Calculated properties

amorphous In-Ga mixed oxide with a molar In-to-Ga ratio of 1:1, In atom (neighbours O at 2.07, 2.10, 2.12, 2.30 and 2.32 Å; nearest metal In at 3.18 Å; 1.93 Å from the defect) at an O vacancy (charge +2; the missing O was bonded to 2 In and 1 Ga; nearest metals In at 1.9 Å, In at 2.3 Å, Ga at 2.6 Å, Ga at 3.1 Å and In at 3.2 Å) by r2SCAN (remark: not checked against measurements; a learned potential made the glass; without the cell's charged background, about 0.2 eV higher per unit of positive charge; with the core hole its sign may differ) → initial-state In 1s binding-energy shift (relative to its element's mean in the defect-free film) 0.50 eV, initial-state In 1s binding-energy shift (relative to the same atom without the defect) 0.84 eV
the reaction Al(N(CH3)2)2* + CuCl* → Al(N(CH3)2)2Cl* + Cu* on Al/Cu-terminated θ-CuAl2(101) by rev-vdW-DF2 (remark: this method missed its lab check) → activation barrier from the separately adsorbed reactants 0.16 eV
Si(100)-(2×1):Cl with one Cl on each dimer atom, etch step (*Si)2(*SiCl)SiCl + H(g) → (*Si)(*SiCl)SiHCl + *Si• (H• breaking the Si-Si back bond), 1.18 nm² cell by r²SCAN+rVV10 → zero-point correction to the adsorption energy before reaction 0.03 eV, zero-point correction to the reaction energy (from the separated reactants to the product) 0.20 eV
rutile GeO2 [P42/mnm], As on Ge's site next to N on O's site, in its lowest form at each charge by HSE06 (remark: not checked against measurements) → relaxation volume (charge +1, Fermi level at the valence band top) 1.1 Å³, relaxation volume (charge +1, Fermi level at the conduction band bottom) 9.6 Å³
amorphous Ga-Zn mixed oxide with a molar Ga-to-Zn ratio of 2:1, Ga atom (bonded to 4 O; 3.67 Å from the defect) at an O vacancy holding two H (charge +2; as one H on metal and a hydroxyl; the missing O was bonded to 2 Ga and 1 Zn; nearest metals Zn at 1.7 Å, Ga at 1.8 Å, Ga at 3.1 Å, Ga at 3.3 Å and Ga at 3.3 Å) by LAK on r²SCAN geometries (remark: such values missed their lab check; a learned potential made the glass; includes a lasting rearrangement of the glass) → quadrupole coupling C_Q of ⁷¹Ga -15.5 MHz
F adatom on Si-terminated tetragonal WSi2(112) at an initial O coverage of 4.8 nm⁻², 1.24 nm² cell by r²SCAN+rVV10//rev-vdW-DF2 (remark: the same calculation in rev-vdW-DF2 missed its lab check on clean surfaces; the surface itself rearranges) → adsorption energy (negative if bound) -5.99 eV, change in adsorption energy from the clean surface (positive if weaker) -0.39 eV
ZrS2 [P-3m1, No. 164], 1T polytype, in shear on (0001) along [1-100], other stresses relaxed by r²SCAN+rVV10 (remark: the indices depend on the axes' setting, which may be turned 180° about c from the usual one) → lowest phonon frequency (over a small supercell's wavevectors without the translations, negative if imaginary, at 8.8% shear strain) 1.64 THz
RhSi [Pnma], dissolved Ir, rich limits set by the pure elements or spontaneous vacancies, ignoring other compounds by r2SCAN (remark: this method missed its lab check; may not be converged with the cell's size; this route is in doubt) → equilibrium activation energy of diffusion by Si vacancies, from its most stable site (Rh-rich) 3.44 eV, equilibrium activation energy of diffusion by Si vacancies, from its most stable site (Si-rich) 8.52 eV
isolated Co adatom on one Ru layer pseudomorphic with Ir(111) by transition-state theory on PBEsol with r²SCAN+rVV10's prefactor (remark: not checked against measurements; the added element's arrangement is assumed) → rate per path of hopping in the easiest direction (25 °C) 5.9e+06 s⁻¹, rate per path of hopping in the easiest direction (100 °C) 8.4e+07 s⁻¹, rate per path of hopping in the easiest direction (250 °C) 1.7e+09 s⁻¹, rate per path of hopping in the easiest direction (400 °C) 9.3e+09 s⁻¹
Au [Fm-3m, No. 225], N trapped at a vacancy, N next to 3 Au, including the vacancy's formation, N taken from N2 gas by r2SCAN (remark: not checked against measurements) → solution energy (without zero-point energy) 4.18 eV, solution energy (with zero-point energy) 4.17 eV
amorphous In-Ga-Zn-O (In:Ga:Zn = 5:1:6), O atom (bonded to 3 In and 1 Ga; 3.04 Å from the defect) at an O vacancy (charge +2; the missing O was bonded to 3 In; nearest metals In at 2.1 Å, In at 2.3 Å, In at 2.4 Å, In at 3.0 Å and In at 3.2 Å) by LAK on r²SCAN geometries (remark: such values missed their lab check; a learned potential made the glass) → quadrupole coupling C_Q of ¹⁷O -1.94 MHz
rutile SnO2, N–Zn complex (N(O)–Zn(Sn)), charge 0, spin 1/2, about C1 symmetry, nucleus: O with 1 N at 1.34 Å, 1 Zn at 2.15 Å and 1 Sn at 2.27 Å, part of the defect, 1.34 Å from the atom with the most spin by PBEsol on HSE06 geometries (remark: the sign means little, as η is near 1) → quadrupole coupling eQVzz/h of ¹⁷O -10.9 MHz
beta-Si3N4, C–Si complex (C(N)–Si(N)), charge +1, spin 1/2, on the N site with 3 Si at a mean 1.73 Å and the N site with 3 Si at a mean 1.73 Å, about C1 symmetry, nucleus: C with 4 Si at 1.86 to 1.88 Å, part of the defect, 1.88 Å from the atom with the most spin by r²SCAN on HSE06 geometries (remark: this charge is never the stable one) → net spin on the atom (in its Voronoi cell) 0.002 electrons
third transition state in the aqueous cleavage of the Si-O bond of Si(OH)2F-OH by HF with H3PO4, 3 further explicit waters, etchant at 1 mol/L, its parts already together, associative path; at this point: Si-O breaks by B3LYP-D4/C-PCM → Si-O distance (bond to the leaving group) 2.156 Å, magnitude of the imaginary frequency 125 cm-1
W2C [P-31m], interstitial Ge by r2SCAN → Bader charge of Ge -0.15 e, magnetic moment of Ge 0 μB, relaxation volume 14.2 Å³, shortest Ge-C distance 2.23 Å, shortest Ge-W distance 2.45 Å
α-cristobalite SiO2(101) surface with 4.9 single silanol groups per nm², band of the Si-O stretch of OH bonded to Si (mixed with the bend of OH bonded to Si; motion of the slab's own bonds; 10 modes per cell) at the reacting site before the step O-H* + MoOCl4 → O-MoOCl3* + HCl, 1.6 nm² cell by PBEsol (remark: not checked against measurements; rough, from few k-points) → infrared intensity (per cell, summed over both in-plane directions) 1200 km/mol
O vacancy near the SiO2/Al0.25Ga0.75N interface, polar faces of Al0.25Ga0.75N, 3.0 Å into the amorphous SiO2 from interface 1, the metal face, (0001), of Al0.25Ga0.75N against SiO2, total charge +1, reaction: Si-H-Si → Si-Si + H on a nearby anion by HSE06 + transition-state theory with a kT/h prefactor (remark: one path at one site in one model; not checked against measurements) → log10 of the zero-point-corrected forward rate per second (at 125 °C) -10.1, log10 of the zero-point-corrected forward rate per second (at 400 °C) -0.4, log10 of the zero-point-corrected reverse rate per second (at 125 °C) -4.7, log10 of the zero-point-corrected reverse rate per second (at 400 °C) 2.7
short-circuited RuAl/KNbO3/RuAl (001) heterostructure with Ru-terminated RuAl and with KNbO3 in the tetragonal P4mm phase, 16 cation planes thick, ending in NbO2 below and KO above, CsCl-type RuAl strained to fit the film, abrupt single-domain model, polarized toward the top interface, planes counted from the interface that the polarization points away from by r²SCAN+rVV10 (remark: not checked against measurements; the electrode is strained by up to 5.8%) → density of states at the Fermi level in cation plane 13 0.018 per eV per cation, density of states at the Fermi level in cation plane 14 0.0021 per eV per cation, density of states at the Fermi level in cation plane 15 0.24 per eV per cation, density of states at the Fermi level in cation plane 16 0.083 per eV per cation
wurtzite AlN [P63mc, No. 186], Hf–N complex (Hf(Al)–N(i)), charge +1, spin 1/2, about C1 symmetry, nucleus: Hf with 6 N at 2.02 to 2.68 Å, part of the defect, 2.05 Å from the atom with the most spin by HSE06 (remark: the isotropic part lacks core polarization) → isotropic ¹⁷⁷Hf hyperfine coupling a -16.1 MHz, axial ¹⁷⁷Hf hyperfine coupling b (A∥ = a + 2b) 1.60 MHz
zinc-blende GaP [F-43m], Pt on Ga's site, net spin 1 μB at charge 0 and 0 μB at charge -1 by r2SCAN (remark: the spin is unsure) → mass-weighted displacement ΔQ between the charge states (0/-1) 2.86 amu^½ Å, largest displacement of an atom between the charge states (0/-1) 0.14 Å
monoclinic HfO2 [P21/c, No. 14], F–Y complex (F(O)–Y(Hf)), charge +1, spin 1/2, on the O site with 3 Hf at a mean 2.08 Å, about C1 symmetry, nucleus: Hf with 7 O at 2.06 to 2.18 Å, 2.13 Å from the atom with the most spin by DD-PBE0 on HSE06 geometries (remark: the isotropic part lacks core polarization) → isotropic ¹⁷⁷Hf hyperfine coupling a -20.3 MHz, axial ¹⁷⁷Hf hyperfine coupling b (A∥ = a + 2b) 0.82 MHz
metathesis reaction MoI4(g) + SiH3N(CH3)2(g) → Mo(N(CH3)2)I3(g) + SiH3I(g) by ωB97X-D3(BJ) → activation entropy at 298 K and 1 bar (from separated reactants, triplet path) -195.1 J/(mol K), zero-point contribution to the activation enthalpy (from separated reactants, triplet path) 5.9 kJ/mol
otherwise bare InP(110), reaction Ga(C2H5)2* → GaC2H5* + H* + C2H4(g) (β-hydride elimination; the group's β H atom goes to a surface In atom that is bonded to its site) at two bonded surface atoms (In-H and P-Ga(C2H5)2), 1.47 nm² cell by rev-vdW-DF2//r²SCAN+rVV10 (remark: not checked against measurements) → reaction energy (to the separated products) 1.75 eV, reaction energy (to the adsorbed products, before desorption) 1.51 eV, desorption energy of the gaseous product 0.24 eV
amorphous Ga-Zn mixed oxide with a molar Ga-to-Zn ratio of 1:1, O atom (bonded to 1 Ga and 3 Zn; 2.97 Å from the defect) at an O vacancy holding two H (charge +2; as one H on metal and a hydroxyl; the missing O was bonded to 2 Ga and 1 Zn; nearest metals Ga at 1.8 Å, Zn at 2.2 Å, Ga at 2.9 Å, Zn at 3.1 Å and Ga at 3.2 Å) by r2SCAN (remark: such values missed their lab check; a learned potential made the glass; the sign means little, as η is near 1) → quadrupole coupling C_Q of ¹⁷O 2.76 MHz, field-gradient asymmetry η 0.93